Calculated properties

## a-InGaZnO4 at a low density of 5.24 g/cm³, O atom (bonded to 2 In, 1 Ga and 1 Zn at 1.89 to 2.50 Å), pristine structure from quench run 8
r2SCAN with semicore states results
remark: such values missed their lab check; a learned potential made the glass
¹⁷O NMR quadrupolar coupling parameter C_Q: 2.66 MHz